| formula | case | method | remark | result |
|---|---|---|---|---|
| α-cristobalite SiO2(101) with 4.9 Q³ silanols/nm² | N atom (in C12H31AlN3; bonded to H, 2 C and Al; donating an H bond to O) of reacted Al(NEt2)3 (turned into C12H31AlN3 (with H from the slab, on O)), surface concentration Γ = 0.61 nm⁻² | r2SCAN ΔSCF on r2SCAN+rVV10 geometries | its lab check passed, but had no case like this; other products may be lower | N 1s BE (vs. E_vac of the adsorbate-free surface, one-point calibration to experiment) 405.96 eV |
| amorphous Si3N4 with 4.3 NH2 and 4.3 NH per nm² | surface N atom (bonded to 2 H and Si, and to B of the adsorbate; 0.9 Å below the adsorbate-free surface's top heavy atom) beside intact adsorbed BF3, coverage 0.86 per nm² | HSE06 ΔSCF on r2SCAN+rVV10 geometries | its lab check passed, but had no case like this; one small patch, and a learned potential made the glass; the surface is metastable, as it has a lower form | N 1s BE (vs. E_vac of the adsorbate-free surface, one-point calibration to experiment) 404.16 eV; N 1s core-level shift with respect to the substrate line 3.09 eV |
| bare Ru(0001) slab | N atom (bonded to 2 C and Si) of intact adsorbed SiH3(NiPr2), surface concentration Γ = 0.99 nm⁻² | RPBE ΔSCF on r2SCAN+rVV10 geometries | its lab check passed, but had no case like this; at best metastable, as a reacted form is lower | N 1s BE (vs. EF, one-point calibration to experiment) 398.23 eV |
| bare (-111) surface of monoclinic HfO2 | N atom (in C6H16NSi; bonded to 2 C and Si) of reacted SiH3(NiPr2) (split into C6H16NSi (on O) and H (on Hf)), surface concentration Γ = 0.76 nm⁻² | PBEsol ΔSCF on r2SCAN+rVV10 geometries | its lab check passed, but had no case like this; other products may be lower | N 1s BE (vs. E_vac of the adsorbate-free surface, one-point calibration to experiment) 403.73 eV |